Calculated properties

Crystal & Case & Functional & Remark & Result \\
\hline
H-terminated Si(100)-(2×1), one H per dimer atom & etch step (*Si)2(*SiH)SiF + HF(g) + HF(g) → (*Si)(*SiH)SiF2 + *SiH + HF(g) (HF breaking the Si-Si back bond, with a second HF as the proton's relay), 1.18 nm² cell & transition-state theory on rev-vdW-DF2//r2SCAN+rVV10 & r2SCAN+rVV10 missed its lab check on barriers & base-10 logarithm of the forward rate constant in s⁻¹ at 25 °C, with the adsorbed state as the initial state -6.4; base-10 logarithm of the forward rate constant in s⁻¹ at 250 °C, with the adsorbed state as the initial state 1.5; base-10 logarithm of the forward rate constant in s⁻¹ at 600 °C, with the adsorbed state as the initial state 5.8 \\
In-Ga-Zn oxide (amorphous, 3:1:2 metal atomic ratio) & Zn atom (bonded to 4 O; to 5 O without the defect; 3.05 Å from the defect) at an O vacancy holding one H (charge +1; as H on metal; the missing O was bonded to 2 In and 2 Zn; nearest metals Zn at 1.9 Å, In at 2.1 Å, In at 2.9 Å, Zn at 3.1 Å and Ga at 3.1 Å) & r2SCAN meta-GGA & not checked against measurements; a learned potential made the glass; without the cell's charged background, about 0.2 eV higher per unit of positive charge; with the core hole its sign may differ & Zn 1s XPS binding energy shift (initial-state approximation) referenced to the mean of all Zn sites in the defect-free film 0.34 eV; initial-state Zn 1s core-level shift (CLS) from the same atom's binding energy in the pristine structure 0.32 eV \\